r²SCAN+rVV10 run on La2YScSe6 (P2_1/c) finished: pressure derivative of the band gap = -17.8 meV/GPa, calculated volumetric deformation potential of the energy gap = 1.11 eV, calculated direct band gap deformation potential ∂Eg,dir/∂ln V = 1.11 eV, bulk modulus under hydrostatic loading = 62.0 GPa
DFT-r2SCAN run on La2Cu2O2SeS (P4mm) finished: pressure derivative of the band gap = -7.9 meV/GPa, calculated volumetric deformation potential of the energy gap = 0.67 eV, calculated direct band gap deformation potential ∂Eg,dir/∂ln V = 0.67 eV, bulk modulus under hydrostatic loading = 84.1 GPa